Simulation summary

We ran MACE-MPA-0 (machine-learned potential) on a neutral oxygen self-interstitial (O_{i}) in rutile hafnium(IV) oxide (24-atom cell, O-rich) and found that its formation energy E_f is 1.63 eV.

When a neutral palladium-on-silicon antisite defect (PdSi) (site 2 of 2) in PtPdSi2 [P21/m, monoclinic] (under -3% of biaxial strain in the (010) plane (on the ordered crystal's own axes), 32-atom cell, from the pure elements) is calculated with r2SCAN meta-GGA (remark: doubtful: it includes the strain energy of another functional's geometry), the formation energy E_f is 0.97 eV.

We ran DFT (PBE) on a neutral hydrogen interstitial (H_{i}) in hexagonal close-packed elemental lithium (48-atom cell, from the pure elements) and found that its formation energy E_f is -0.53 eV.

We ran DFT-LDA on a neutral mercury monovacancy (VHg) in HgAlInS2Se2 [C2, monoclinic] (35-atom cell, from the pure elements) (remark: doubtful: it includes the strain energy of another functional's geometry) and found that its formation energy E_f is 3.07 eV.

We ran optB88-vdW on a neutral magnesium-on-antimony antisite defect (MgSb) in Mg6GaSb [Pmm2, orthorhombic] (32-atom cell, from the pure elements) (remark: doubtful: it includes the strain energy of another functional's geometry) and found that its formation energy E_f is 0.45 eV.

We ran MACE-MPA-0 (machine-learned potential) on a neutral gallium self-interstitial (Ga_{i}) in InGa2P3 [P3m1, trigonal] (24-atom cell, from the pure elements) and found that its formation energy E_f is 2.42 eV.

We ran DFT-LDA on a neutral molybdenum monovacancy (VMo) in ordered W0.5Mo0.5S1.5Se0.5 [P3m1, trigonal] (24-atom cell, from the pure elements) (remark: doubtful: it includes the strain energy of another functional's geometry) and found that its formation energy E_f is 6.01 eV.

We ran MACE-MPA-0+D3(BJ) (machine-learned potential) on a neutral Te vacancy (site 2 of 4) in Sb2SeTe2 [P1] (30-atom cell, from the pure elements) and found that its formation energy E_f is 1.50 eV.

We ran PET-OMat-S (machine-learned potential) on a neutral antimony monovacancy (VSb) (site 5 of 7) in ordered InP0.125Sb0.875 [P1, triclinic] (32-atom cell, from the pure elements) and found that its formation energy E_f is 1.88 eV.

We ran SevenNet-0 (machine-learned potential) on a neutral sulfur monovacancy (VS) (next to 2 Bi and 4 Sb) in a sheet of BiSbSTe2 (20-atom cell, from the pure elements) and found that its formation energy E_f is 1.10 eV.

When a neutral P-on-Ga antisite in GaP [R-3m] (28-atom cell, Ga-rich) is calculated with SCAN (remark: doubtful: it includes the strain energy of another functional's geometry), the formation energy E_f is 3.11 eV.

We ran DFT (PBEsol) on a neutral osmium-on-molybdenum antisite defect (OsMo) in A15 Mo3Os [Pm-3n, cubic] (32-atom cell, Mo-rich) and found that its formation energy E_f is 0.34 eV.

When a neutral bromine-on-iodine antisite defect (BrI) (next to 2 Cs and 4 Rb) in ordered Cs0.6Rb0.4Br0.4I0.6 [I4/mmm, tetragonal] (30-atom cell, from the pure elements) is calculated with DFT (PBE), the formation energy E_f is -0.37 eV.

We ran DFT (PBEsol) on a neutral silicon monovacancy (VSi) (site 2 of 2) in SiCO4 [P2, monoclinic] (36-atom cell, from the pure elements) and found that its formation energy E_f is 14.55 eV.

When a neutral Hg-on-Zn antisite (site 2 of 3) in HgZnS2 [P3m1] (36-atom cell, from the pure elements) is calculated with DFT-LDA (remark: doubtful: it includes the strain energy of another functional's geometry), the formation energy E_f is 0.82 eV.

When a neutral carbon interstitial (C_{i}) in AuTl2 [I4/mcm, tetragonal] (24-atom cell, Tl-rich) is calculated with PET-OMAD-S (machine-learned potential), the formation energy E_f is 3.70 eV.

We ran DFT (PBE) on a neutral silicon self-interstitial (Si_{i}) in ordered Zr0.5Ti0.5Si [Pmn21, orthorhombic] (32-atom cell, from the pure elements) and found that its formation energy E_f is 3.51 eV.

When a neutral lithium interstitial (Li_{i}) in ordered GaTe0.5Se0.5 [P-6m2, hexagonal] (32-atom cell, from the pure elements) is calculated with r²SCAN+D4 (remark: doubtful: it includes the strain energy of another functional's geometry), the formation energy E_f is -0.49 eV.

When a neutral fluorine monovacancy (VF) (site 6 of 8) in Li4Co3OF8 [Cm, monoclinic] (48-atom cell, from the pure elements) is calculated with DFT (PBEsol), the formation energy E_f is 4.20 eV.

When a neutral oxygen monovacancy (VO) in MoO3 (molybdic anhydride) [Pm-3m, cubic] (32-atom cell, O-rich) is calculated with DFT (PBEsol), the formation energy E_f is 1.74 eV.

When a neutral Si vacancy (next to 4 Si) in Si3C [P-4m2] (32-atom cell, Si-rich) is calculated with BLYP (remark: doubtful: it includes the strain energy of another functional's geometry), the formation energy E_f is -1.45 eV.

We ran revPBE on a neutral Zr vacancy in Zr2CS MAX phase [P63/mmc] (32-atom cell, from the pure elements) (remark: doubtful: it includes the strain energy of another functional's geometry) and found that its formation energy E_f is 4.52 eV.

We ran MS2 on a neutral Sn-on-Au antisite in half-Heusler YAuSn [F-43m] (24-atom cell, from the pure elements) (remark: doubtful: it includes the strain energy of another functional's geometry) and found that its formation energy E_f is 2.84 eV.

We ran PET-OMat-S (machine-learned potential) on a neutral Au vacancy in a sheet of AuInSe2 (36-atom cell, from the pure elements) and found that its formation energy E_f is -0.70 eV.

We ran DFT (PBE) on a neutral molybdenum monovacancy (VMo) in Hf2NbMoN4 [P-6m2, hexagonal] (32-atom cell, from the pure elements) (remark: doubtful: it includes the strain energy of another functional's geometry) and found that its formation energy E_f is -0.09 eV.

When a neutral silicon monovacancy (VSi) (site 2 of 4) in ordered Si0.5Ge0.5 [P3m1, trigonal] (32-atom cell, Si-rich) is calculated with DFT (PBE) (remark: doubtful), the formation energy E_f is 2.31 eV.

We ran DFT (PBE) on a neutral silicon-on-tellurium antisite defect (SiTe) in ZrSiTe (zirconium silicon telluride) [P4/nmm, tetragonal] (24-atom cell, from the pure elements) (remark: doubtful: it includes the strain energy of another functional's geometry) and found that its formation energy E_f is 1.07 eV.

We ran DFT (PBEsol) on a neutral indium monovacancy (VIn) in Sc5In2N7 [C2/m, monoclinic] (28-atom cell, from the pure elements) and found that its formation energy E_f is 4.79 eV.

When a neutral magnesium monovacancy (VMg) in a sheet of CaMg2I6 (27-atom cell, from the pure elements) is calculated with PET-OMat-S+D3(BJ) (machine-learned potential), the formation energy E_f is 4.62 eV.

We ran PW91 on a neutral strontium monovacancy (VSr) in ordered Sr0.5Ca0.5F2 [P4/mmm, tetragonal] (48-atom cell, from the pure elements) (remark: doubtful: it includes the strain energy of another functional's geometry) and found that its formation energy E_f is 13.95 eV.

When a neutral germanium-on-beryllium antisite defect (GeBe) (5-fold site) in CaBe2Ge2 [P4/nmm, tetragonal] (30-atom cell, from the pure elements) is calculated with DFT-LDA (remark: doubtful: it includes the strain energy of another functional's geometry), the formation energy E_f is 0.88 eV.

When a neutral aluminum-on-vanadium antisite defect (Al_{V}) (5-fold site) in AlVC2 [P3m1, trigonal] (32-atom cell, from the pure elements) is calculated with DFT (PBEsol) (remark: doubtful: it includes the strain energy of another functional's geometry), the formation energy E_f is 0.94 eV.